Simulation summary

Crystal & Symmetry & System & Functional & Remark & Result \\
\hline
Cs2NaTlF6 & Fm-3m, cubic & V_{Cs}⁰ defect, 40 atoms per supercell & r2SCAN+D3(BJ)-ATM & - & net spin magnetization integrated over the cell 1 μB; largest atomic spin magnetic moment 0.042 μB \\
MgPbSSe & P-6m2, hexagonal & Pb_{Se}⁰ defect, 32 atoms per supercell & optB88-vdW & doubtful & net spin magnetization integrated over the cell 0.002 μB; largest atomic spin magnetic moment 0.001 μB \\
CuCNS & P6_3mc, hexagonal & O_{N} defect, sublattice concentration 1/8 & r2SCAN meta-GGA & - & net spin magnetization integrated over the cell 0.999 μB; largest atomic spin magnetic moment 0.345 μB \\
Zn2Cr3GaSe8 & R-3m & neutral Ga interstitial, 28-atom cell & vdW-DF2 & not the ground state; doubtful: the moment doesn't fit the electron count, so bands are partly filled on this k-mesh & net spin magnetization integrated over the cell 16.82 μB; largest atomic spin magnetic moment 2.781 μB \\
Rb2GeF6 & P6_3mc, hexagonal & V_{Ge}⁰ defect, 36 atoms per supercell & r2SCAN+D3(BJ)-ATM & doubtful: the cell, or its vacuum, may be too small for this result & net spin magnetization integrated over the cell 4 μB; largest atomic spin magnetic moment 0.770 μB \\
Mg2SiO4 & P-3m1 & Ga substituting for Mg (site 1 of 2), 1 in 12 & r2SCAN+rVV10 & - & net spin magnetization integrated over the cell 1 μB; largest atomic spin magnetic moment 0.395 μB \\
fergusonite LaNbO4 & C2/c, monoclinic & Ru_{Nb} defect, 25% Ru doping & optB88-vdW & - & net spin magnetization integrated over the cell 1 μB; largest atomic spin magnetic moment 0.608 μB \\
In2AlPAs2 & P1, triclinic & As_{i}⁰ defect, 24 atoms per supercell & HSE12s & doubtful & net spin magnetization integrated over the cell 0.000 μB; largest atomic spin magnetic moment 0.000 μB \\
SrSiO3 & Pm-3m, cubic & La_{Sr} defect, sublattice concentration 1/8 & DFT-LDA & doubtful & net spin magnetization integrated over the cell 0.000 μB; largest atomic spin magnetic moment 0.000 μB \\
tetragonal SiS2 & - & Fe_{Si} defect, sublattice concentration 1/8 & mBEEF & - & net spin magnetization integrated over the cell 4.001 μB; largest atomic spin magnetic moment 3.218 μB \\
ZrTiZn4 & F-43m, cubic & Li_{Zn} defect, sublattice concentration 1/16 & HSE06 hybrid DFT & doubtful & net spin magnetization integrated over the cell 11.09 μB \\
Ga3Al5As4Sb4 & R3m, rhombohedral & Si_{Sb} defect (site 4 of 4), sublattice concentration 1/12 & DFT (PBEsol) & doubtful: it relaxed to a cell whose proportions differ from the given one's by over 8% & net spin magnetization integrated over the cell 0.222 μB; largest atomic spin magnetic moment 0.030 μB \\
RbNaS & P4/nmm, tetragonal & Pb_{Na} defect, sublattice concentration 1/8 & r2SCAN meta-GGA & - & net spin magnetization integrated over the cell 1 μB; largest atomic spin magnetic moment 0.226 μB \\
Cd5Zn2S6Se & R3m & neutral Zn vacancy (next to 1 S and 3 Se), 42-atom cell & r2SCAN meta-GGA & doubtful: the moment doesn't fit the electron count, so bands are partly filled on this k-mesh & net spin magnetization integrated over the cell 1.75 μB; largest atomic spin magnetic moment 0.279 μB \\
Zr3GeO8 & I-42m, tetragonal & Au_{Zr} defect (8-fold site), sublattice concentration 1/6 & r2SCAN meta-GGA & - & net spin magnetization integrated over the cell 1 μB; largest atomic spin magnetic moment 0.364 μB \\
RbKHgTe & F-43m, cubic & Sr_{K} defect, sublattice concentration 1/8 & M06-SX & doubtful & net spin magnetization integrated over the cell 1 μB \\
ZrO2 & Pca2_1, orthorhombic & Cd_{Zr} defect, 25% Cd doping & r2SCAN+rVV10 & - & net spin magnetization integrated over the cell 2 μB; largest atomic spin magnetic moment 0.499 μB \\
post-perovskite MgGeO3 & Cmcm, orthorhombic & Mo_{Mg} defect, sublattice concentration 1/6 & vdW-DF-C09 & doubtful: the moment doesn't fit the electron count, so bands are partly filled on this k-mesh & net spin magnetization integrated over the cell 2.375 μB; largest atomic spin magnetic moment 1.892 μB \\
CrAlF6 & R-3, rhombohedral & Hg_{Al} defect, sublattice concentration 1/4 & r2SCAN+rVV10 & - & net spin magnetization integrated over the cell 11 μB; largest atomic spin magnetic moment 2.537 μB \\
TlCdZrF7 & Cmcm, orthorhombic & Au_{Cd} defect, sublattice concentration 1/4 & DFT (PBEsol) & - & net spin magnetization integrated over the cell 1 μB; largest atomic spin magnetic moment 0.596 μB \\
Rb2As2SSe3 & P1, triclinic & Ge_{As} defect (site 1 of 2), sublattice concentration 1/8 & r2SCAN meta-GGA & - & net spin magnetization integrated over the cell 1 μB; largest atomic spin magnetic moment 0.180 μB \\
W2MoS6 & P1, triclinic & Cl_{S} defect (site 5 of 6), sublattice concentration 1/24 & rVV10 & - & net spin magnetization integrated over the cell 1 μB; largest atomic spin magnetic moment 0.299 μB \\
Cs2ScCl5 & P4/mmm, tetragonal & S_{Cl} defect (6-fold site), sublattice concentration 1/20 & DFT (PBEsol) & - & net spin magnetization integrated over the cell 1 μB; largest atomic spin magnetic moment 0.364 μB \\
scheelite-type LuVO4 & I41/a & Cd substituting for V, 1 in 4 & r2SCAN meta-GGA & - & net spin magnetization integrated over the cell 3 μB; largest atomic spin magnetic moment 0.712 μB \\